DFT results

LAK on r2SCAN geometries run on amorphous InGaZnO4 (cooled at 270 K/ps), In atom (bonded to 7 O; 3.67 Å from the defect) at an O vacancy holding one H (charge -1; as H on metal; the missing O was bonded to 1 In, 1 Ga and 1 Zn; nearest metals Zn at 1.6 Å, In at 2.0 Å, Ga at 2.5 Å, Zn at 3.1 Å and Zn at 3.5 Å) (remark: such values missed their lab check, which had only other elements; a learned potential made the glass; it may ionize in a larger cell; metals trap two of the electrons, and in HSE06 such forms are almost never as stable as charge +1; includes a lasting rearrangement of the glass; the sign means little, as η is near 1) finished: ¹¹⁵In quadrupolar coupling constant C_Q = 105 MHz
r²SCAN run on amorphous phase of In-Ga-Zn-O with 4:1:1 cation stoichiometry, In atom (bonded to 5 O at 2.01 to 2.24 Å), defect-free, quenched sample 3 (remark: such values missed their lab check, which had only other elements; a learned potential made the glass) finished: ¹¹⁵In quadrupolar coupling constant C_Q = -387 MHz, EFG asymmetry parameter η = 0.63
r²SCAN run on amorphous phase of In-Ga-Zn-O with 3:1:1 cation stoichiometry, In atom (bonded to 5 O; 3.50 Å from the defect) at an O vacancy holding two H (charge 0; as two H on metals; the missing O was bonded to 1 In and 3 Zn; nearest metals Zn at 1.9 Å, Zn at 2.1 Å, In at 2.1 Å, Zn at 2.8 Å and Zn at 3.3 Å) (remark: such values missed their lab check, which had only other elements; a learned potential made the glass; the sign means little, as η is near 1) finished: ¹¹⁵In quadrupolar coupling constant C_Q = 279 MHz, EFG asymmetry parameter η = 0.93
LAK on r2SCAN geometries run on a-In2O3, In atom (bonded to 7 O; 2.79 Å from the defect) at interstitial H (charge +1; as a hydroxyl; nearest metals In at 2.5 Å, In at 2.5 Å, In at 2.7 Å, In at 2.8 Å and In at 2.9 Å) (remark: such values missed their lab check, which had only other elements; a learned potential made the glass) finished: ¹¹⁵In quadrupolar coupling constant C_Q = -143 MHz